First-principles data

Crystal  Symmetry  System  Method  Remark  ⁶⁹Ga principal hyperfine coupling constant (smallest in magnitude) [MHz]  ⁶⁹Ga A-tensor eigenvalue of intermediate magnitude [MHz]  Largest-magnitude principal value of the ⁶⁹Ga hyperfine tensor [MHz]
gallium(III) nitride  -  vacancy–hydrogen complex (Va_Ga–H_i), charge -1, spin 1/2, about C1 symmetry, nucleus: Ga with 4 N at 1.94 to 1.95 Å, 4.74 Å from the atom with the most spin  HSE06  rough, as it's sensitive to the k-mesh; the isotropic part lacks core polarization  3.44  3.55  8.71
InGaZnO4  P2/m  N on O's site next to a vacancy of Zn, Ga and Zn ordered in rows, charge -2, spin 1/2, on the O site with 2 Ga and 2 Zn at a mean 2.03 Å, about Cs symmetry, nucleus: Ga with 4 O at 1.89 to 2.05 Å and 1 N at 1.90 Å, 1.9 Å from the atom with the most spin, mean of 2 alike  HSE06  the isotropic part lacks core polarization  -134  -138  -140
monoclinic gallia  -  fluorine–nitrogen complex (F_O–N_O), charge +1, spin 1/2, on the O site with 3 Ga at a mean 1.91 Å and the O site with 3 Ga at a mean 1.87 Å, about C1 symmetry, nucleus: Ga with 4 O at 1.83 to 1.89 Å, 3.41 Å from the atom with the most spin  HSE06  the isotropic part lacks core polarization  -5.66  -6.81  -6.90
silicon  -  gallium–carbon complex (Ga_Si–C_i), charge 0, spin 1/2, about C2v symmetry, nucleus: Ga with 1 C at 1.92 Å and 2 Si at 2.32 Å, part of the defect, 1.92 Å from the atom with the most spin  HSE06  the isotropic part lacks core polarization  -99.9  -102  -102